Simulation summary

[PET-OMat-S (machine-learned potential)] rhombohedral MgPb2Fe2S5 in R3m: volume = 20.0 Å³/atom
[HSE06 hybrid DFT] monoclinic RbLiCdO2 in C2/m, biaxial ε_∥ = +3%, (001) plane: calculated band gap = 2.54 eV
[DFT (PBEsol)] HfNbCGa in P63mc, on the lattice of HfNbCSn: density of states within about 0.2 eV of the Fermi level = 0.310 states/eV per atom
[HSE12s] tetragonal HgCdZn6Se8 in P-42m: calculated smallest direct gap = 1.989 eV
[HSE06 hybrid DFT] PNO in I212121, +2% biaxial strain in the (010) plane: calculated band gap = 6.76 eV
[DD-PBE0] monoclinic Ag2CdSiSe3Te in Cm, biaxial ε_∥ = +1.5%, (100) plane: calculated smallest direct gap = 1.121 eV
[Tersoff (force field)] GeSi3 in P2/m, -1.5% biaxial strain in the (010) plane: energy relative to the unstrained cell = 5.625 meV/atom, mean in-plane stress, positive in tension = -2.964 GPa
[r²SCAN+D3(BJ)] tetragonal Y2ScInN4 in P4/mmm, biaxial ε_∥ = -1.5%, (001) plane: volume = 13.0 Å³/atom
[DFT (PBEsol)] trigonal Ba3Bi2 in P-3m1: volume = 44.6 Å³/atom
[DFT-LDA] orthorhombic germanium ditelluride (GeTe2) in Pbcn: volume = 28.2 Å³/atom
[HSE06 hybrid DFT] MoGeSi in Cmmm: volume = 14.0 Å³/atom
[DFT-LDA] cubic CrMn2Ni in Fm-3m, biaxial ε_∥ = +1.2%, (001) plane (remark: doubtful): net magnetic moment = 0.92 μB/atom
[DFT (PBEsol)] rhombohedral Sr2Ca in R-3m: resistivity from phonons at 300 K (in the basal plane) = 30.47 μΩ cm, resistivity from phonons at 300 K (along c) = 30.48 μΩ cm, electron-phonon coupling constant λ = 0.210, electrons' mean free path at 300 K = 9.745 nm
[r2SCAN meta-GGA] Au2In5Sn3 in P1: mean distance from In to its 4 nearest neighbours = 2.970 Å
[r2SCAN meta-GGA] orthorhombic KLiCu2Br4 in I222, under uniaxial strain of -1% in the [010] direction: calculated band gap = 2.29 eV
[DFT (PBEsol)] tetragonal InAl2NAs2 in I-4m2, biaxial ε_∥ = +3%, (001) plane: volume = 19.3 Å³/atom